Calculations on the reaction N-H* + SiHCl3 → N-SiHCl2* + HCl (first ligand exchange) on β-Si₃N₄(0001) surface with 6.0 NH₂/nm² and 6.0 NH/nm² (surface cell area 1.50 nm²) with r2SCAN+rVV10 yield a length of the new Si-N bond in the product of 1.67 Å.